Calculated properties

formula, symmetry, case, functional, remark, defect formation enthalpy ΔHf [eV]
trigonal Mo3VS6Se2, P3m1, "neutral Mo vacancy (site 2 of 3), 36-atom supercell, elemental reference states", HSE06+D3(BJ), doubtful: it includes the strain energy of another functional's geometry, 6.87
triclinic Ga6P2AsSb3, P1, "neutral P vacancy (site 2 of 2), 24-atom supercell, elemental reference states", r2SCAN meta-GGA, -, 3.01